Calculated properties

At the PBEsol ΔSCF on r2SCAN+rVV10 geometries level, a Mo atom (in Cl4HMo; bonded to H and 4 Cl) of reacted MoOCl4 (split into Cl4Mo (on H) and O (on Si)) on H–Si(100)(2×1) with one Si–H bond per dimer atom (adsorbed at a surface density of 0.85 × 10¹⁴ per cm²) (remark: not checked against measurements; other products may be lower; less sure, as electrons probably drifted into a level that the hole pulls down; about the mean of a spin-split line; less sure for a transition metal in a compound) shows a Mo 3d5/2 XPS chemical shift with respect to Mo bound to O and 4 Cl in gas-phase MoOCl4 of -4.62 eV.